Crystal, Space group, Case, Functional, Remark, CBM effective mass [m_0], measured
Ba2CdN2, I4/mmm, +1% axial strain along [110] at fixed cross-section, r²SCAN, doubtful, 0.72, -
InBr, Pm-3m, -, LDA, -, 0.09, -
Ba2MnGa2O6, R-3m, -, GGA-PBEsol, -, 0.20, -
orthorhombic BaTiO3, -, sheared by +3.6% between the [001] and [010] axes, WC, -, 0.75, "unstrained BaTiO3 (phase not stated): electron mass = 10 m_e (smallest effective mass, slightly oxygen-deficient)"
BaPdS2, Cmcm, ε_biax = -1% in the (001) plane, GGA-PBEsol, doubtful: the gap is so narrow that the bands may be inverted, 0.52, -
RbAlHf2O6, P4/mmm, -, GGA-PBEsol, -, 0.47, -
Sr4MgTe5, I4/mmm, -, TPSS, -, 0.36, -
Sb2O3, P63mc, -, GGA-PBEsol, -, 0.40, -